{"compound": "oxidative attack of H2O2 on the Ge–Si bond of the Ge(SiH3)(OH)2–SiH3 cluster model of SiGe in water", "system": "multistep oxidation pathway, [etchant] = 1 M, without additional explicit water", "method": "PBE0-D3(BJ)/SMD//B3LYP-D4", "remark": "this method missed its lab check", "ΔG(separated reactants → reactant complex) at 25 °C [kJ mol⁻¹]": 18.7, "Gibbs free energy difference ΔG at 25 °C of transition state 1 (Ge-O formation accompanied by H transfer) with respect to the sum of the isolated reactants [kJ mol⁻¹]": 111.4, "Gibbs free energy of the first intermediate (adduct) relative to the separated reactants at 25 °C [kJ mol⁻¹]": 91.5, "Gibbs energy of the second transition state relative to the separated reactants (Si-O forms and Ge-O breaks, 25 °C) [kJ/mol]": 111.2, "Gibbs energy of the second intermediate relative to the separated reactants, with the bond intact, 25 °C [kJ mol⁻¹]": 94.0, "G(TS3, Ge-Si breaking) − ΣG(isolated reactants) at 25 °C [kJ mol⁻¹]": 103.8}
{"compound": "ZrCp(NMe2)3 adsorbed on the bare Cu(100) surface", "system": "undissociated, 0.99 molecules/nm²", "method": "r²SCAN+rVV10", "net atoms-in-molecules (Bader) charge on the adsorbate [e]": -0.07, "adsorbate-induced work-function shift, Δφ [eV]": -1.69}
{"compound": "ferroelectric orthorhombic HfO2", "system": "cobalt-on-hafnium substitution (Co_Hf)", "method": "r²SCAN with HSE06 band edges", "remark": "this method missed its lab check on levels", "zero-phonon transition energy for electron capture by the q = -1 defect [eV]": 3.81, "relaxation energy for electron capture in charge state -1 [eV]": 1.10, "⟨ħω⟩ (e⁻ capture, initial q = -1) [meV]": 64, "lower-bound Huang-Rhys factor for capture of an electron by the defect with charge -1": 17.2, "classical barrier for nonradiative electron capture in the -1 charge state [eV]": 1.66, "emission FWHM at 300 K for electron capture in charge state -1 [eV]": 0.68}
{"compound": "antipolar orthorhombic (Pbca) Hf0.75Zr0.25O2 with Ti on 3.12% of the cation sites", "system": "stress-free, one quasi-random Hf23Zr8TiO64 cell", "method": "r²SCAN+rVV10", "remark": "not checked against measurements", "shortest pseudocubic lattice parameter [Å]": 4.992, "intermediate pseudocubic lattice parameter [Å]": 5.050, "longest pseudocubic lattice parameter [Å]": 5.221}
{"compound": "Cu2O", "space_group": "Pn-3m", "system": "Cl on O's site next to interstitial H, charge -2, C1 symmetry", "method": "DFT-r2SCAN", "remark": "the structure may be metastable in r2SCAN", "smallest bond length r(H–Cu) at the defect centre [Å]": 1.546, "net integrated spin magnetization [μ_B]": 0}
{"compound": "an O vacancy with added Cl near the interface of amorphous HfO2 on amorphous InGaZnO4", "system": "0.0 Å into the amorphous HfO2 from interface 1", "method": "DFT-HSE06", "remark": "one site in one model; includes a wider rearrangement of the stack; not checked against measurements", "energy released on binding a free Cl atom, with the defect in charge state +1 both before and after [eV]": 5.04}
{"compound": "amorphous indium gallium zinc oxide with an atomic ratio of In:Ga:Zn = 1:3:2", "system": "O atom (bonded to 1 In, 1 Ga and 1 Zn; to 1 In, 1 Ga and 2 Zn without the defect; 2.70 Å from the defect) at interstitial H (charge +1; as a hydroxyl; nearest metals Ga at 2.3 Å, Zn at 2.4 Å, Zn at 2.4 Å, Ga at 2.7 Å and Zn at 2.7 Å)", "method": "HSE06 on r²SCAN geometries", "remark": "such values missed their lab check; a learned potential made the glass", "¹⁷O quadrupole coupling C_Q (eQV_zz/h) [MHz]": 5.06}
{"compound": "aqueous [Zn(C3H4N2)2(OH)(H2O)2]⁺ ion", "system": "trigonal bipyramidal, singlet, ligand bound by 2 ring N, protonated at ring N ×2; ligand, in any protonation state: pyrazole", "method": "B3LYP-D4/C-PCM with no outer waters", "maximum harmonic vibrational wavenumber [cm⁻¹]": 3839}
{"compound": "Ga-Zn-O in the amorphous phase (Ga:Zn at. ratio 5:1)", "system": "O atom (bonded to 3 Ga; 2.81 Å from the defect) at an O vacancy (charge +2; the missing O was bonded to 3 Ga; nearest metals Ga at 1.7 Å, Ga at 2.4 Å, Ga at 2.7 Å, Ga at 2.9 Å and Ga at 3.2 Å)", "method": "DFT-r2SCAN", "remark": "not checked against measurements; a learned potential made the glass; without the cell's charged background, about 0.2 eV higher per unit of positive charge; with the core hole its sign may differ", "initial-state O 1s binding energy relative to the average for oxygen in the defect-free film [eV]": 0.06, "O 1s BE shift (initial state only, same atom, defective minus pristine) [eV]": 0.23}
{"compound": "the aqueous equilibrium [TeO(OH)2(H2O)2] + C2H5NO2 ⇌ [TeO(C2H5NO2)(OH)2(H2O)] + H2O", "system": "ligand, in any protonation state: glycinate", "method": "PBE0-D3(BJ)/SMD//B3LYP-D4 with 12 explicit outer waters", "remark": "not checked against measurements, and ωB97M-V/SMD's mean absolute error on binding constants is 2.5 log units", "logarithm of the equilibrium constant (log_10 K) at 25 °C": -1.3}
{"compound": "[Ce(C2O4)(H2O)7]⁺(aq) ⇌ [Ce(C2O4)(OH)(H2O)4](aq) + 2 H2O + H⁺(aq)", "system": "ligand, in any protonation state: oxalate", "method": "r²SCAN-D4/SMD//B3LYP-D4 with no outer waters and a literature proton hydration energy", "remark": "the same calculation in ωB97M-V/SMD missed its lab check; the method's mean absolute error on like measurements is 4.0 log units; a structure keeps a stray imaginary mode; Ce's f orbital was held fixed, which can move it by several kJ/mol", "acid dissociation constant (pKa) at 25 °C": 9.7}
{"compound": "Cd-site-doped CdTe (F-43m) with 9.0×10²⁰ Na atoms per cm³ (6.25% of that sublattice)", "system": "non-SOC calculation, ordered array of charge-neutral dopants, undoped r2SCAN+rVV10 cell parameters", "method": "TASK on r²SCAN geometries", "remark": "not checked against measurements", "ratio of doped to pristine band group velocity at the Fermi level, with supercell folding corrected for": 0.88, "Fermi-surface spectral weight of the unfolded band [%]": 89, "Na band character at EF [%]": 0.1, "site-projected band weight at the Fermi surface (replaced atom, before doping) [%]": 1.1}
{"compound": "bare Mo(110)", "system": "band of the antisymmetric deformation of CH3 bonded to Mo and Si (mixed with the umbrella of CH3 bonded to N; the higher in wavenumber of 2 such; 2 modes per cell) at the reacting site after the step SiMe3(NMe2) → SiMe3* + NMe2*, 1.1 nm² cell", "method": "r²SCAN+rVV10", "remark": "not checked against measurements; the product may have lower forms", "integrated IR absorption intensity per cell, polarised along the surface normal [km/mol]": 0.3}
{"compound": "the reaction Co(CH2CHCH2)(CO)2* → Co(CO)2* + CH2CHCH2* on Co/Si-terminated CoSi2(110)", "method": "harmonic transition-state theory on RPBE//rev-vdW-DF2", "remark": "the barrier may be too low, as DFT didn't follow the whole path", "log10 of the forward rate coefficient in s⁻¹ at 200 °C": 7.5, "log10 of the forward rate coefficient in s⁻¹ at 300 °C": 8.6, "log10 of the forward rate coefficient in s⁻¹ at 400 °C": 9.4, "log10 of the reverse rate constant in s⁻¹ at 300 °C, per site at unit coverages": 4.9}
{"compound": "hydrogen-terminated germanium (110) with one Ge-H bond per top-layer atom", "system": "etch step (*Ge)(*GeH)2Ge(OH) + HF(g) → (*GeH)2GeF(OH) + *GeH (HF breaking the Ge-Ge back bond), A_cell = 1.36 nm²", "method": "r²SCAN+rVV10", "Ge-F distance at the transition state (a bond that the reaction forms) [Å]": 2.22, "Ge-H distance at the transition state (a bond that the reaction forms) [Å]": 2.08, "scissile F–H bond length in the transition structure [Å]": 1.00, "TS bond distance of the Ge–Ge bond cleaved in the reaction [Å]": 3.29}
{"compound": "diffusion of the Ge interstitial or interstitialcy along the Σ13 (510)[001] symmetric tilt grain boundary in diamond-cubic Si", "system": "in the 0 charge state", "method": "DFT-PBEsol", "remark": "not checked against measurements", "segregation energy with respect to the identical defect in bulk silicon (negative = favourable) [eV]": -1.40}
{"compound": "pristine Ni(111)", "system": "C atom (in C2H5; bonded to 3 H and C) of the adsorbed product of the step ZnEt2 → ZnEt* + Et*, surface coverage 1.20 nm⁻²", "method": "RPBE ΔSCF on r²SCAN+rVV10 geometries", "remark": "its lab check passed, but had no case like this; the product may have lower forms", "C 1s BE (vs. EF, one-point calibration to experiment) [eV]": 284.34}
{"compound": "interstitial-type C defect near the boundary of non-crystalline HfO2 on non-crystalline InGaZn4O7", "system": "4.3 Å into the amorphous HfO2 from interface 1, bonded to 3 O at charge +4, bonded to 1 Hf + 2 O at charge +2", "method": "DFT-r2SCAN", "remark": "one site in one model; shallow levels aren't counted; includes a wider rearrangement of the stack", "stable defect charge from VBM to CBM of amorphous InGaZn4O7 [e]": 4}
{"compound": "tetragonal phase of HfO2 (space group P42/nmc) with La substituting 12.5% of cation sites and charge-compensating vacancies on 3.12% of O sites, the dopants stacked in consecutive adjacent cation planes normal to the polar phase's a axis", "system": "no external stress, supercell composition Hf28La4O62", "method": "HSE06 on r²SCAN+rVV10 geometries", "remark": "not checked against measurements; the tetragonal cell is distorted, and is tetragonal only on average", "highest occupied energy level vs. that of the polar Pca2_1 polymorph, aligned on the anions [eV]": -0.07, "CBM relative to the polar Pca21 phase's CBM, anion-aligned [eV]": 0.44}
{"compound": "Ga-Zn-O in the amorphous phase (Ga:Zn at. ratio 2:1)", "system": "O atom (neighbours Ga at 1.80 Å (which has 4 O), Ga at 1.81 Å (4 O), Zn at 2.01 Å (4 O)), pristine structure from quench run 3, 1 eV line broadening, absolute energy scale set by the measured peak of ZnO", "method": "LAK with a full core hole on r²SCAN geometries", "remark": "such values missed their lab check; a learned potential made the glass", "E_onset (O K-edge, σ = 0.25 Mb) [eV]": 532.83, "normalized first moment of the O K-edge XAS spectrum over 528–548 eV [eV]": 538.90, "O K-edge XAS peak position (1st of 3 peaks) [eV]": 535.2, "energy of the 2nd of 3 peaks in the O K-edge XANES [eV]": 537.6, "position of the 3rd of 3 oxygen K-edge X-ray absorption peaks [eV]": 544.3}
{"compound": "W substituting for Al at the coincidence interface of Al-terminated θ-CuAl2(001) with Ti(0001)", "system": "one solute atom per 1.08 nm², matched at 3:15 surface cells, rotated by 15°, Ti strained by 0.1% and -3.6%", "method": "DFT-r2SCAN", "remark": "not checked against measurements; an idealized interface, with no sites tried inside the Ti; the partner has distorted; the host has moments that may be an artifact; the interface was relaxed in a higher electronic state; the conductor would break within itself first; the fracture surfaces are metastable", "ΔEFS of a substitutional solute, bulk CuAl2 site to CuAl2 fracture surface (negative if bound) [eV]": 0.15}
{"compound": "reaction of W(CH3O)Cl4 with CH3OH to form W(CH3O)2Cl3 and HCl in the gas phase", "method": "transition-state theory with Eckart tunneling on PW6B95-D3(BJ)//ωB97X-D3(BJ)", "remark": "the same calculation in ωB97M-V missed its lab check on rates; overstated, as the saddle lies below the reactants; strong spin-orbit coupling is left out", "common logarithm of the high-pressure limiting rate coefficient in cm³ molecule⁻¹ s⁻¹ at 100 °C": -13.2, "common logarithm of the high-pressure limiting rate coefficient in cm³ molecule⁻¹ s⁻¹ at 200 °C": -13.6, "common logarithm of the high-pressure limiting rate coefficient in cm³ molecule⁻¹ s⁻¹ at 300 °C": -13.7, "common logarithm of the high-pressure limiting rate coefficient in cm³ molecule⁻¹ s⁻¹ at 400 °C": -13.8}
{"compound": "anatase polymorph of TiO2 with 1 B and 1 Ta incorporated substitutionally at Ti sites for every 16 formula units", "system": "energetically preferred among sampled configurations, mechanically free", "method": "DFT (LDA)", "remark": "the same calculation in r2SCAN+rVV10 missed its lab check; the rutile cell can't hold a distortion that may lower it; these methods wrongly put other TiO2 phases below rutile", "ΔE vs. rutile [meV per formula unit]": -9.9}
{"compound": "cleavage of CH3CNC(CH2)CH2* into CH3CNC(CH)CH2* and H* on the Al/Cu-terminated (101) surface of θ-phase CuAl2", "method": "harmonic transition-state theory on RPBE//rev-vdW-DF2", "remark": "the surface itself rearranges", "log10 of the forward rate coefficient in s⁻¹ at 200 °C": -1.8, "log10 of the forward rate coefficient in s⁻¹ at 300 °C": 0.8, "log10 of the forward rate coefficient in s⁻¹ at 400 °C": 2.6, "log10 of the reverse rate constant in s⁻¹ at 300 °C, per site at unit coverages": 6.8}